Simulation summary

Crystal  System  Method  Remark  Average high-frequency dielectric constant ε<sub>∞</sub>
monoclinic (P21/c) Hf0.5Zr0.5O2 with Ca on 6.25% of the cation sites and W on 6.25% of the cation sites  stress-free, one quasi-random Hf14Zr14Ca2W2O64 cell  HSE06  not checked against measurements  4.43
monoclinic P21/c ZrO<sub>2</sub> with 12.5% cation-site Dy doping and 3.12% of O sites vacant for charge compensation  relaxed lattice parameters and positions (zero stress), one Zr<sub>28</sub>Dy<sub>4</sub>O<sub>62</sub> SQS, no configurational averaging  r2SCAN  not checked against measurements  4.70
polar orthorhombic (Pca21) HfO<sub>2</sub> with Sr on 3.12% of the cation sites and compensating vacancies on 1.56% of the O sites  relaxed lattice parameters and positions (zero stress), one Hf<sub>31</sub>SrO<sub>63</sub> SQS, no configurational averaging  HSE06  not checked against measurements  4.37
monoclinic P21/c HfO<sub>2</sub> with 12.5% cation-site In doping and 3.12% of O sites vacant for charge compensation  relaxed lattice parameters and positions (zero stress), one Hf<sub>28</sub>In<sub>4</sub>O<sub>62</sub> SQS, no configurational averaging  HSE06  not checked against measurements  4.18
Zr-doped o-HfO<sub>2</sub> (Pca2₁) at 50% of the cation sites, with the dopants layered in successive adjacent cation planes perpendicular to a  no applied stress or strain, modeled with a Hf<sub>16</sub>Zr<sub>16</sub>O<sub>64</sub> cell  r²SCAN+rVV10  not checked against measurements  4.90
polar orthorhombic (space group No. 29) ZrO<sub>2</sub> co-substituted with Al (6.25% of cation sites) and Gd (6.25% of cation sites) plus compensating O-site vacancies (3.12% of O sites)  relaxed lattice parameters and positions (zero stress), one Zr<sub>28</sub>Al<sub>2</sub>Gd<sub>2</sub>O<sub>62</sub> SQS, no configurational averaging  PBEsol  not checked against measurements; a more distorted form of the stress-free polar phase is lower  5.28
tetragonal (P42/nmc) phase of ZrO<sub>2</sub> doped with Y on 18.8% of cation sites, with 4.69% of the O sites vacant for charge compensation  relaxed lattice parameters and positions (zero stress), one Zr<sub>26</sub>Y<sub>6</sub>O<sub>61</sub> SQS, no configurational averaging  r²SCAN+rVV10  nearer to cubic than to tetragonal  4.86
monoclinic (P21/c) Hf0.25Zr0.75O2 with Ce on 6.25% of the cation sites  stress-free, one quasi-random Zr23Hf7Ce2O64 cell  PBEsol  not checked against measurements  5.36
monoclinic P21/c HfO<sub>2</sub> with 3.12% cation-site Mn doping and 1.56% of O sites vacant for charge compensation  relaxed lattice parameters and positions (zero stress), one Hf<sub>31</sub>MnO<sub>63</sub> SQS, no configurational averaging  HSE06  not checked against measurements  4.23
polar orthorhombic (Pca21) ZrO2 with Ge on 6.25% of the cation sites, with the dopants filling adjacent cation planes in turn, normal to the polar phase's b axis  stress-free, Zr30Ge2O64 cell  LDA  not checked against measurements  5.43
HfO<sub>2</sub> in the monoclinic P21/c phase with cation-site fractions of 12.5% Y and 6.25% Si and a compensating O-site vacancy fraction of 3.12%  relaxed lattice parameters and positions (zero stress), one Hf<sub>26</sub>Y<sub>4</sub>Si<sub>2</sub>O<sub>62</sub> SQS, no configurational averaging  r2SCAN  not checked against measurements  4.30
monoclinic (P21/c) ZrO2 with Sn on 3.12% of the cation sites  stress-free, one quasi-random Zr31SnO64 cell  PBEsol  not checked against measurements  5.30
tetragonal (P42/nmc) HfO2 with Ba on 3.12% of the cation sites and compensating vacancies on 1.56% of the O sites  clamped to the polar phase's (001) plane at -2% biaxial strain, in its own lowest orientation, one quasi-random Hf31BaO63 cell  r²SCAN+rVV10  not checked against measurements; the tetragonal cell is distorted, and is tetragonal only on average  4.75
Hf<sub>0.5</sub>Zr<sub>0.5</sub>O<sub>2</sub> with the monoclinic P21/c structure and dual cation substitution by Y (3.12%) and Ta (3.12%)  relaxed lattice parameters and positions (zero stress), one Hf<sub>15</sub>Zr<sub>15</sub>YTaO<sub>64</sub> SQS, no configurational averaging  HSE06  not checked against measurements  4.39
germanium-doped tetragonal-phase Hf<sub>0.5</sub>Zr<sub>0.5</sub>O<sub>2</sub> (P42/nmc), doping level 25% of cation sites  relaxed lattice parameters and positions (zero stress), one Hf<sub>12</sub>Zr<sub>12</sub>Ge<sub>8</sub>O<sub>64</sub> SQS, no configurational averaging  r2SCAN  not checked against measurements; the tetragonal cell is distorted, and is tetragonal only on average; the cell is held, and may deform if free  4.67
Ce-doped monoclinic Hf<sub>0.25</sub>Zr<sub>0.75</sub>O<sub>2</sub> (P21/c) with 3.12% of cation sites substituted  relaxed lattice parameters and positions (zero stress), one Zr<sub>24</sub>Hf<sub>7</sub>CeO<sub>64</sub> SQS, no configurational averaging  PBEsol  not checked against measurements  5.30